Q: What does BLYP give for Ni substituting for Ru (site 1 of 3) in Ta2Ru3Si2 [R3m] (1 in 12) (remark: doubtful: the moment doesn't fit the electron count, so bands are partly filled on this k-mesh)?
A: The total spin magnetic moment of the cell is 1.038 μ_B and the largest single-site spin moment (m_max) is 0.222 μ_B.

Q: What does PBEsol+D3 give for neutral V_Ga (site 2 of 4) in Ga4Al2P3Sb3 [P3m1, No. 156] (36-atom supercell) (remark: doubtful)?
A: The total spin magnetic moment of the cell is 0.483 μ_B and the largest single-site spin moment (m_max) is 0.051 μ_B.

Q: What does SCAN give for neutral B_i in InAl2B3N6 [Cm, No. 8] (36-atom supercell)?
A: The total spin magnetic moment of the cell is 1 μ_B and the largest single-site spin moment (m_max) is 0.258 μ_B.

Task: estimate the LDA result for Re_Si in alpha-quartz silicon(IV) oxide (1/9 substitution).
Answer: total spin magnetic moment of the cell 1.001 μ_B

Q: What does HSE06 give for S_O (next to 4 Eu) in europium stannate pyrochlore (1/28 substitution)?
A: The total spin magnetic moment of the cell is 48 μ_B and the largest single-site spin moment (m_max) is 5.963 μ_B.

Task: estimate the r2SCAN+D3(BJ) result for Sb_S (site 2 of 4) in Hf3SnS4Se4 [P3m1, No. 156] (1/12 substitution) (remark: doubtful).
Answer: total spin magnetic moment of the cell 0.117 μ_B and largest single-site spin moment (m_max) 0.031 μ_B

Task: estimate the mBJ result for K_Sr in SrLu2O4 (strontium lutetium oxide) [Fddd, No. 70] (1/4 substitution).
Answer: total spin magnetic moment of the cell 1 μ_B and largest single-site spin moment (m_max) 0.184 μ_B

Task: estimate the PBEsol result for a neutral Zn vacancy (site 4 of 5) in MgZn5S3Te3 [P3m1] (36-atom cell) (remark: doubtful: the moment doesn't fit the electron count, so bands are partly filled on this k-mesh).
Answer: total spin magnetic moment of the cell 0.518 μ_B and largest single-site spin moment (m_max) 0.064 μ_B